First-principles data

DD-PBE0 on HSE06 geometries gives a substitutional Ta impurity in silicon (charge 0, spin 1/2, about D2d symmetry, nucleus: Si with 4 Si at 2.35 to 2.36 Å, 7.71 Å from the atom with the most spin, mean of 8 alike) (remark: the isotropic part lacks core polarization) a ²⁹Si isotropic hyperfine coupling constant of -2.28 MHz and an axial spin-dipolar term b of the ²⁹Si A-tensor (A∥ = a_iso + 2b) of 0.09 MHz.